Computed values

With DFT (r2SCAN), we obtain for LaNi3In2 (P6/mmm, No. 191) a ΔEf of -0.3 eV per atom.